First-principles data

Mo₃B₂(100) [P4/mbm] with a Nb₂B₃(010) [Cmcm] overlayer | r2SCAN+rVV10 | work of separation: 5.60 J/m² | shortest distance across: 2.47 Å | contact potential: 0.61 eV